| Formula | System | Method | ⟨d(O–Ga)⟩ over 3 Ga neighbors of the defect O [Å] | Total spin magnetic moment [Bohr magnetons] |
|---|---|---|---|---|
| wurtzite gallium nitride | Ge_Ga-O_N associate, defect charge 0, Cs point symmetry | r2SCAN | 1.888 | 0 |